First-principles data

## gas-phase reaction GaH2I → GaH2 + I
PBE0-D3(BJ) results
Ga-I distance to the leaving ligand in the reactant: 2.487 Å
total Wiberg-Mayer bond order to the leaving ligand: 1.17
relaxed force constant of the bond that breaks: 162 N/m
Bader charge on the leaving ligand in the reactant: -0.46 e
electronic dissociation energy to unrelaxed fragments: 357 kJ/mol